## cubic TiGeF6 [Fm-3m]
r2SCAN+U results
K/μ: 3.52
longitudinal speed of sound: 5.68 km s⁻¹
transverse elastic wave velocity v_t: 2.58 km s⁻¹
average speed of sound: 2.91 km s⁻¹
θ_D: 335 K
minimum lattice thermal conductivity: 0.90 W/(m·K)

## monoclinic Ca2Ag3TaO6 [C2/m]
r2SCAN meta-GGA results
n-type DOS effective mass: 0.67 mₑ
effective conduction band density of states (300 K): 1.4e+19 cm^-3
energy separation to the next conduction band: 2.06 eV
hole mass: 2.6 mₑ
hole density-of-states effective mass: 9.9 mₑ
effective density of states for holes at T = 300 K: 7.8e+20 cm^-3

## hexagonal Rb2PuCl6 [P63mc]
r2SCAN+rVV10 results
basal-plane hole effective mass: 3.5 mₑ
c-axis hole mass m_h,c: 29 mₑ

## rhombohedral FeCu2Al4 [R-3m]
r2SCAN meta-GGA results
shear modulus μ: 84.2 GPa
E-modulus: 205 GPa
negative ratio of transverse to axial strain: 0.22
mass density: 4.99 g/cm³
bulk modulus of elasticity: 120 GPa
universal anisotropy index A^U: 0.26